Within MACE-MPA-0 (machine-learned potential), Bi$_{2}$CoMnV$_{2}$ (R3m) is found to have a mean atomic volume of 18 Å³/atom.